DFT results

According to DFT (r2SCAN), FeRuSi2 [P4/mmm] (remark: The state that began with all its spins parallel lies 14 meV per spin above this order in r2SCAN, which is far less than in the model. So its spins don't follow the model, and none of these values can be relied on) has a mean spins by Hirshfeld partitioning (Fe) of 0.55 μB. At the DFT (r2SCAN) level, RhCrO4 [I41md] shows a mean spins by Hirshfeld partitioning (Cr) of 2.09 μB. According to DFT (r2SCAN), Sc2FeCuC [P4/mmm] has a mean spins by Hirshfeld partitioning (Fe) of 1.97 μB. At the DFT (r2SCAN) level, Rh2NiV [P4/mmm] shows a mean spins by Hirshfeld partitioning (V) of 0.49 μB. At the DFT (r2SCAN) level, Co2TiMg [Fm-3m] shows a mean spins by Hirshfeld partitioning (Co) of 1.06 μB. According to DFT (r2SCAN), Sc6CrSb2 [P-62m] has a mean spins by Hirshfeld partitioning (Cr) of 3.04 μB. According to DFT (r2SCAN), Mn2TaTi [Fm-3m] has a mean spins by Hirshfeld partitioning (Mn) of 0.67 μB. According to DFT (r2SCAN), CoMnTi2 [Fm-3m] has a mean spins by Hirshfeld partitioning (Co) of 0.81 μB. At the DFT (r2SCAN) level, CoZr4Ge [P4/mcc] shows a mean spins by Hirshfeld partitioning (Co) of 0.43 μB. At the DFT (r2SCAN) level, NiFeTa4 [P4/mcc] shows a mean spins by Hirshfeld partitioning (Fe) of 1.44 μB. According to DFT (r2SCAN), Ir2NiCr [I4/mmm] has a mean spins by Hirshfeld partitioning (Cr) of 2.07 μB. According to DFT (r2SCAN), Hf3Fe2Au [P4/mmm] has a mean spins by Hirshfeld partitioning (Fe) of 1.42 μB.